DFT results

* orthorhombic MoBi2O6: DFT (r2SCAN) formation energy -1.7 eV/atom
* Y0.875Gd0.125NbO4 in C2/c, statistically disordered mixed crystal: DFT (r2SCAN) formation energy -3.5 eV/atom